Computed values

According to r2SCAN+rVV10, substitutional S (SSe) in Se [P3121] (1 in 27) (remark: doubtful: it includes the strain energy of another functional's geometry) has a substitutional energy of 0.04 eV. At the MACE-MPA-0 (machine-learned potential) level, a Cu substitutional on Cd (CuCd) in CdS [R3m] (under -0.75% of biaxial strain in the (111) plane, 1 in 16) shows a substitutional energy of 0.89 eV. At the rVV10 level, a C substitutional on P (CP) (next to 1 Al, 2 B and 1 P) in AlBP2 [C2/m] (1 in 24) shows a substitutional energy of 1.98 eV. At the PBEsol level, substitutional N (NGe) in Ge (1 in 32) shows a substitutional energy of 1.92 eV. According to PBEsol, Mo substituting for Ta in TaNb2N3 [P-6m2] (1 in 4) has a substitutional energy of 1.30 eV. According to SevenNet-l3i5 (machine-learned potential), a S substitutional on F (SF) (site 3 of 3) in Ba2HF3 [R3m] (1 in 12) has a substitutional energy of 4.85 eV. At the SevenNet-l3i5 (machine-learned potential) level, a Bi substitutional on Si (BiSi) in ThRh2Si2 [I4/mmm] (1 in 10) shows a substitutional energy of 2.26 eV. At the PET-OMat-S (machine-learned potential) level, Si substituting for Al (site 2 of 3) in In2GaAl3N6 [P3m1] (1 in 9) shows a substitutional energy of 1.10 eV. According to SevenNet-l3i5 (machine-learned potential), a Ge substitutional on As (GeAs) (3-fold site) in AlB3P2As2 [R3m] (1 in 8) has a substitutional energy of 0.69 eV. At the PBE+D3(BJ) level, a Zn substitutional on In (ZnIn) in InGa3S4 [P3m1] (1 in 4) shows a substitutional energy of 0.63 eV. At the PBE level, Sb substituting for Ge (next to 4 Ge) in Ge3Si [R3m] (1 in 48) (remark: doubtful) shows a substitutional energy of 0.60 eV. According to r2SCAN, a N substitutional on O (NO) (next to 2 Al and 2 Sc) in ScAlO3 [R32] (1 in 24) (remark: doubtful: it includes the strain energy of another functional's geometry) has a substitutional energy of 5.71 eV. According to LDA, a Cu substitutional on Cd (CuCd) (next to 1 S and 3 Se) in Cd2Zn4S5Se [P3m1] (1 in 6) (remark: doubtful: it includes the strain energy of another functional's geometry) has a substitutional energy of 0.51 eV. According to SevenNet-l3i5 (machine-learned potential), a N substitutional on H (NH) in fluorite-type TiH2 (1 in 16) has a substitutional energy of -0.72 eV. According to MACE-MPA-0 (machine-learned potential), a Pt substitutional on Pd (PtPd) in HfPd2 [I4/mmm] (1 in 18) has a substitutional energy of -0.53 eV. According to PBEsol, a S substitutional on Cl (SCl) in Cs2ReCl6 [Fm-3m] (1 in 24) has a substitutional energy of 1.54 eV.